DFT results

P63/mmc WS2(0001) on R-3m Sr3P2O8(0001) by r²SCAN+rVV10 with HSE06 band edges → hole barrier from WS2 into Sr3P2O8 0.538 eV, electron barrier from Sr3P2O8 into WS2 -5.49 eV
Pnma PtSi(101) on R3m InSe(0001) by r²SCAN+rVV10 → shortest nearest-neighbor distance across the interface 2.69 Å, interface dipole 0.407 eV
Cr on ZnSe(001) by DFT-r2SCAN → areal energy density of the interface 1.85 J m-2
P6/mmm NbB2(0001) on Fm-3m Rh(111) by r²SCAN+rVV10 → work of separation (WoS) 6.03 J m-2, shortest nearest-neighbor distance across the interface 2.44 Å, Φ(NbB2) − Φ(Rh) -0.600 eV
R-3m Sr2NI(0001) on F-43m GaAs(111)B by r²SCAN+rVV10 → work of separation (WoS) 0.157 J m-2, shortest nearest-neighbor distance across the interface 2.87 Å, interface dipole -0.0401 eV
Pm-3m PrB6(111) on P3121 GeO2(10-10) by r²SCAN+rVV10 → shortest nearest-neighbor distance across the interface 1.51 Å, interface dipole -1.25 eV
rock salt-type HfC(001)–Cu(001) interface by r²SCAN+rVV10 → interfacial cleavage energy 2.53 J m-2, work of adhesion (capped at twice the metal surface energy) 2.53 J m-2, angle of contact 75.3 degrees, interfacial distance 2.10 Å
a-B0.9Ti0.1O1.55/GaN stack by dielectric-dependent PBE0 (remark: a learned potential made the glass) → theoretical energy gap of the insulator 8.67 eV
LaBi [Fm-3m], (100) surface by r²SCAN+rVV10 → surface energy σ 0.6 J m-2
film of trigonal SnSe2(0001) on trigonal CaZn2P2(0001) by r²SCAN+rVV10 → work of separation (WoS) 0.666 J m-2, shortest nearest-neighbor distance across the interface 2.57 Å, interface dipole 0.725 eV
film of cubic AlAs(110) on rhombohedral RbHoSe2(11-20), fit 3 by r²SCAN+rVV10 → work of separation (WoS) 0.664 J m-2, shortest nearest-neighbor distance across the interface 2.47 Å, interface dipole 1.51 eV
zinc-blende BeTe(111)A/rhombohedral Al2O3(0001) heterostructure, fit 2 by r²SCAN+rVV10 with HSE06 band edges → hole barrier from BeTe into Al2O3 3.88 eV, electron barrier from Al2O3 into BeTe -1.94 eV
film of TaN(10-11) (P-62m) on triclinic HfZrO4(001) [baddeleyite (001)] by r²SCAN+rVV10 → shortest nearest-neighbor distance across the interface 1.95 Å, interface dipole 0.107 eV
film of hexagonal WN(10-10) on tetragonal MnO2(100) by r²SCAN+rVV10 → shortest nearest-neighbor distance across the interface 1.93 Å, interface dipole -1.92 eV
film of cubic KCl(100) on tetragonal SnO2(100) by r²SCAN+rVV10 → work of separation (WoS) 0.319 J m-2, shortest nearest-neighbor distance across the interface 2.62 Å, interface dipole -1.82 eV
film of cubic BaZrO3(110) on cubic ZnS(110) by r²SCAN+rVV10 → work of separation (WoS) 1.15 J m-2, shortest nearest-neighbor distance across the interface 1.90 Å, interface dipole -1.66 eV
film of 1T'-MoTe2(001) on enargite Cu3AsS4(010) by r²SCAN+rVV10 → shortest nearest-neighbor distance across the interface 2.70 Å, interface dipole -0.174 eV
P63/mmc WB2(0001) on R-3c AlF3(01-12) by r²SCAN+rVV10 (remark: this method failed a lab check: work of separation) → work of separation (WoS) 0.508 J m-2
film of cubic ScAl3(110) on cubic NiAl(110) by r²SCAN+rVV10 → work of separation (WoS) 3.14 J m-2, shortest nearest-neighbor distance across the interface 2.40 Å, Φ(ScAl3) − Φ(NiAl) -0.775 eV
film of cubic ZrN(100) on cubic InSb(100) by r²SCAN+rVV10 → shortest nearest-neighbor distance across the interface 2.64 Å, interface dipole -2.01 eV
Fd-3m Co3O4(110) on F-43m InP(110) by r²SCAN+rVV10 with HSE06 band edges → hole barrier from Co3O4 into InP -0.665 eV, electron barrier from InP into Co3O4 1.15 eV
film of cubic BaZrO3(110) on tetragonal CdGeAs2(101) by r²SCAN+rVV10 → work of separation (WoS) 0.663 J m-2, shortest nearest-neighbor distance across the interface 2.19 Å, interface dipole -0.574 eV
tetragonal ZrCuSiP [P4/nmm, no. 129] by DFT-r2SCAN → magnetic moment 0.0 μB/atom
rhombohedral Zn4SeS3 [R3m, no. 160] by derived from HSE06 and from an estimate of the branch point (r²SCAN) → E_BP − E_CBM (shifted) -1.265 eV
In0.0625Al0.125Ga0.8125As0.3125Sb0.6875/InAs on InAs(001) by HSE06 + SOC → electron barrier from In0.0625Al0.125Ga0.8125As0.3125Sb0.6875 into InAs -0.690 eV, hole barrier from In0.0625Al0.125Ga0.8125As0.3125Sb0.6875 into InAs 0.442 eV, theoretical E_g(In0.0625Al0.125Ga0.8125As0.3125Sb0.6875) 0.547 eV, theoretical E_g(InAs) 0.300 eV
β-Al1.5Ga0.5O3/β-In0.25Ga1.75O3 on β-Al0.25Ga1.75O3(010) by a dielectric-dependent hybrid + SOC (remark: this method failed a lab check: barrier for holes) → hole barrier from β-Al1.5Ga0.5O3 into β-In0.25Ga1.75O3 -0.104 eV
film of fcc Al(111) on C40 TaGe2(0001), fit 4 by r²SCAN+rVV10 → work of separation (WoS) 2.37 J m-2, shortest nearest-neighbor distance across the interface 2.53 Å, Φ(Al) − Φ(TaGe2) -0.446 eV
In0.25Ga0.75As/Al0.125Ga0.875As0.5625Sb0.4375 heterojunction on a (001) GaAs substrate by HSE06 + SOC → electron barrier from In0.25Ga0.75As into Al0.125Ga0.875As0.5625Sb0.4375 0.477 eV, hole barrier from In0.25Ga0.75As into Al0.125Ga0.875As0.5625Sb0.4375 -0.422 eV, theoretical E_g(In0.25Ga0.75As) 0.950 eV, theoretical E_g(Al0.125Ga0.875As0.5625Sb0.4375) 1.00 eV
P6222 NbGe2(0001) on P-3c1 Mg4Nb2O9(0001) by r²SCAN+rVV10 (remark: this method failed a lab check: work of separation) → work of separation (WoS) 1.10 J m-2
AlSb/Al0.1875Ga0.8125Sb on AlSb(001) by HSE06 + SOC → electron barrier from AlSb into Al0.1875Ga0.8125Sb -0.436 eV, hole barrier from AlSb into Al0.1875Ga0.8125Sb -0.415 eV, theoretical E_g(AlSb) 1.54 eV, theoretical E_g(Al0.1875Ga0.8125Sb) 0.691 eV
tetragonal Cu2ZnSiTe4(001)/trigonal BaMg2Bi2(0001) heterostructure by r²SCAN+rVV10 with HSE06 band edges → hole barrier from Cu2ZnSiTe4 into BaMg2Bi2 -0.749 eV, electron barrier from BaMg2Bi2 into Cu2ZnSiTe4 -0.441 eV
cubic Zr6Cu16Al7(3 3 1) [Fm-3m, no. 225] by DFT-r2SCAN → surface energy σ 2.1 J m-2